1. Zn2CdMgS4 (space group I-42m, no. 121), fixed MgCdZn2Se4 cell: DD-RSH-CAM computed electronic band gap 3.25 eV